Simulation summary

monoclinic LiSi₆N₄ (Cc), neutral vacant nitrogen site (VN), N-rich chemical potentials
functional: DFT-r2SCAN
defect formation energy: 4.31 eV

trigonal Zr₂PuLi₆N₆ (P3̄1m), neutral vacant nitrogen site (VN), N-rich chemical potentials
functional: DFT-r2SCAN
defect formation energy: 3.74 eV

hexagonal ZnVTiC (P6₃mc), neutral vacant carbon site (Va_C), C-rich chemical potentials
functional: DFT-r2SCAN
defect formation energy: 3.04 eV

hexagonal IrHoSb (P6̄2m), neutral vacant holmium site (VHo), Ho-rich chemical potentials
functional: DFT-r2SCAN
defect formation energy: 3.26 eV

rhombohedral Ca₄As₂Se (R3̄m), neutral vacant selenium site (VSe), Se-rich chemical potentials
functional: DFT-r2SCAN
defect formation energy: 5.00 eV

double perovskite OsCaBa₂O₆, neutral vacant oxygen site (VO), O-rich chemical potentials
functional: DFT-PBEsol
defect formation energy: 3.87 eV

hexagonal LaB₇C₃N₄ (P6₃/m), neutral vacant nitrogen site (VN), N-rich chemical potentials
functional: DFT-r2SCAN
defect formation energy: 6.32 eV

monoclinic Os₂W₁₂Nb₂Ta₂Hf (C2/m), neutral vacant hafnium site (VHf), Hf-rich chemical potentials
functional: DFT-r2SCAN
defect formation energy: 2.79 eV

YCu2ScS4 (Pm), neutral S vacancy, S-rich
functional: DFT-r2SCAN
defect formation energy: 3.43 eV

rhombohedral Sn₄TiGe₃O₁₂ (R3̄), neutral vacant titanium site (VTi), Ti-rich chemical potentials
functional: DFT-r2SCAN
defect formation energy: 11.13 eV

β-Si₃N₄ (P6₃/m), neutral vacant silicon site (VSi), Si-rich chemical potentials
functional: DFT-r2SCAN
defect formation energy: 11.56 eV

CoHf29N40 (C2/m), neutral N vacancy, N-rich
functional: DFT-r2SCAN
defect formation energy: -0.73 eV

thortveitite-type In₂Si₂O₇, neutral vacant oxygen site (VO), O-rich chemical potentials
functional: DFT-HSE06
defect formation energy: 5.23 eV

trigonal Ti₄Al₂N₃ (P3̄m1), neutral vacant aluminum site (VAl), Al-rich chemical potentials
functional: DFT-r2SCAN
defect formation energy: 2.20 eV

K4Zn4H6Te3 (Cmc21), neutral Zn vacancy, Zn-rich
functional: r2SCAN+rVV10
defect formation energy: 0.12 eV

tetragonal Sc₇GaAs₈O₃₂ (P4̄m2), neutral vacant oxygen site (VO), O-rich chemical potentials
functional: DFT-r2SCAN
defect formation energy: 2.13 eV

monoclinic Pt₃Ni₅W₄ (P2), neutral vacant nickel site (VNi), Ni-rich chemical potentials
functional: DFT-r2SCAN
defect formation energy: 1.82 eV

rhombohedral BiSc₂Se (R3̄m), neutral vacant selenium site (VSe), Se-rich chemical potentials
functional: DFT-r2SCAN
defect formation energy: 4.48 eV

monoclinic Mo₂MgO₇ (C2/c), neutral vacant oxygen site (VO), O-rich chemical potentials
functional: DFT-r2SCAN
defect formation energy: 4.29 eV

orthorhombic Al₂CoO₄ (Pnma), neutral vacant oxygen site (VO), O-rich chemical potentials
functional: r2SCAN+U+rVV10
defect formation energy: 6.18 eV

orthorhombic WAl₂O₆ (Pbcn), neutral vacant oxygen site (VO), O-rich chemical potentials
functional: r2SCAN+U
defect formation energy: 5.51 eV

hexagonal NiCoGe (P6₃/mmc), neutral vacant nickel site (VNi), Ni-rich chemical potentials
functional: DFT-r2SCAN
defect formation energy: 0.27 eV

monoclinic MnCaSiO₅ (C2/c), neutral vacant oxygen site (VO), O-rich chemical potentials
functional: DFT-r2SCAN
defect formation energy: 2.71 eV

orthorhombic InTm₂Te (Cmcm), neutral vacant tellurium site (VTe), Te-rich chemical potentials
functional: r2SCAN+rVV10
defect formation energy: 4.30 eV